Germanium incorporated on the silicon sublattice (4-fold site) in gamma-Si3N4 [Fd-3m, #227] (1 out of 12) was studied in GGA-PBE, where its substitution energy equals 2.09 eV.
Within MACE-MPA-0 (machine-learned potential), YAl4GaN6 [C2, #5] is found to have a volume of 9.8 Å³/atom.
Iodine incorporated on the chlorine sublattice in K2O6BrCl [R3m, #160] (1 out of 4) was studied in r²SCAN, where its lattice constant a equals 5.926 Å, its lattice constant c equals 16.68 Å, its mean distance from the doped site to its 3 nearest neighbours equals 1.813 Å and its change in volume per atom equals 1.602 %.
Na2H6SeSO10 [P1, #1] was studied in r²SCAN+D4, where its energy of mixing from NaH3SO5 and NaH3SeO5 in the Cc structure equals 0.521 meV/atom.
Within r²SCAN, a neutral native tin interstitial in SnC [P6_3mc, #186] (36 atoms per supercell) is found to have a calculated widest gap near the Fermi level of 0.577 eV and a calculated gap between filled and empty levels of 0.577 eV.
In experiments on As (R-3m), the C44 is 22.6 GPa (α-As). Within PBE+D3(BJ), gray As is found to have an elastic constant C44 of 53.89 GPa.
Within r²SCAN, boron incorporated on the germanium sublattice in Th2SiGeO8 [I-4m2, #119] (1 out of 4) is found to have a net spin moment of the cell of 1 μB and a largest spin moment on one atom of 0.172 μB.
The (100) face of Pd2Au3 [C2/m, #12] (film thickness 8.1 Å) was studied in rev-vdW-DF2 (remark: doubtful), where its density of states within about 0.2 eV of the Fermi level equals 0.575 states/eV per atom.
FeB-type ZrSi was studied in r²SCAN, where its density of states within about 0.4 eV of the Fermi level equals 0.288 states/eV per atom.
The (010) face of PtNiCu2 [C2/m, #12] (film thickness 6.6 Å) was studied in GGA-PBEsol, where its surface energy equals 2.29 J/m2.
Within GGA-PBEsol, a neutral oxygen vacancy defect (next to 1 Cd and 3 Zn) in ordered Cd0.5Zn0.5O [R3m, #160] (28 atoms per supercell) is found to have a mean outward shift of the defect site's first shell of neighbours of -0.014 Å and a largest shift of a host atom of 0.449 Å.
Within PW91, the (11-20) face of TiS [P-6m2, #187] (film thickness 11.2 Å) (remark: doubtful: it includes the strain energy of another functional's geometry) is found to have a surface energy of 1.73 J/m2.